Simulation summary

wurtzite beryllium oxide (space group P63mc, #186), B on the Be site (BBe), charge -1 by r²SCAN -> ⟨q_Bader⟩ over 2 O atoms at 1.5 Å from the defect centre -1.68 e, net atomic charge from Bader analysis for one O atom 1.6 Å from the center of the defect -1.70 e, ⟨q_Bader⟩ over 2 Be atoms at 1.8 Å from the defect centre 1.70 e, ⟨q_Bader⟩ over 2 Be atoms at 2.4 Å from the defect centre 1.72 e, ⟨q_Bader⟩ over 3 O atoms at 2.6 Å from the defect centre -1.71 e, net atomic charge from Bader analysis for one O atom 2.7 Å from the center of the defect -1.74 e
clean α-Al2O3(0001), surface O atom (bonded to 3 Al, and to C of the adsorbate; level with the adsorbate-free surface's top heavy atom) beside intact adsorbed HCHO, coverage 0.73 per nm² by r2SCAN on r2SCAN+rVV10 geometries -> ground-state QTAIM charge of O -1.41 e, net Bader charge of the core-ionized oxygen atom, core-hole charge included -0.84 e
bixbyite yttria, pair made of Ge on the Y site and Hf on the Y site (GeY–HfY), charge -2, on the Y site with 6 O at 2.28 Å and the Y site with 6 O at 2.25 to 2.33 Å by r²SCAN -> net atomic charge from Bader analysis for one O atom 4.7 Å from the center of the defect -1.47 e, net atomic charge from Bader analysis for one Y atom 4.8 Å from the center of the defect 2.14 e, net atomic charge from Bader analysis for one Y atom 5.4 Å from the center of the defect 2.19 e
ordered Hf0.5Zr0.5O2 (space group Pc, #7), pair made of Sc on the Hf site and Ti on the Hf site (ScHf–TiHf), polar orthorhombic phase, Hf and Zr in alternate (001) planes, charge -1 by r²SCAN -> net atomic charge from Bader analysis for one O atom 0.9 Å from the center of the defect -1.22 e, net atomic charge from Bader analysis for one O atom 2.1 Å from the center of the defect -1.31 e, net atomic charge from Bader analysis for one O atom 2.4 Å from the center of the defect -1.32 e, net atomic charge from Bader analysis for one O atom 2.5 Å from the center of the defect -1.28 e, net atomic charge from Bader analysis for one O atom 2.6 Å from the center of the defect -1.31 e, net atomic charge from Bader analysis for one O atom 2.8 Å from the center of the defect -1.31 e